Computed values

We ran RPBE on an ordered substitutional alloy with Y occupying 1/2 of the Al sites in AlN (P6₃mc, No. 186) (wurtzite, charge-neutral AlYN₂ cell, space group P3m1, Y occupying entire (0001) planes, (101̄0)[1̄21̄0] shear with all other stress components relaxed) and found that its shear force per unit deformed area at 14.9% shear strain is 4.98 GPa, its shear force per unit deformed area at 15.8% shear strain is 4.93 GPa, its shear force per unit deformed area at 16.6% shear strain is 4.83 GPa and its shear force per unit deformed area at 17.5% shear strain is 4.60 GPa.